Computed values

otherwise H-covered diamond(001)-2×1, reaction C2H5* → H* + C2H4(g) (β-hydride elimination; the group's β H atom goes to the C atom that bore the alkyl) at the two atoms of one dimer (C-C2H5 and C-H), A = 1.01 nm² per surface cell / r2SCAN+rVV10 / H-C bond length of the newly formed bond in the product 1.09 Å